DFT results

K2SrNiN6O12 (Fm-3), neutral K vacancy, 44-atom cell
functional: DD-RSH-CAM
remark: doubtful: the k-mesh, or the interpolation on it, may be too coarse
calculated electronic gap between occupied and empty levels: 0.769 eV

CoNi₄Pd₄ (I4/mmm, tetragonal)
functional: PET-OMat-S (machine-learned potential)
average volume per atom: 13.0 Å³/atom

Pt2Te3 (R-3m), Sb substituting for Pt (next to 3 Pt and 3 Te), 1 in 16
functional: optB88-vdW
N(E) within ~0.4 eV of E_F: 0.390 states/eV per atom

ordered Cd₀.₂Hg₀.₈Te (I-4, tetragonal), Sb(Te) (next to 4 Hg), 1 in 15
functional: HSE06
calculated electronic gap between occupied and empty levels: 0.000 eV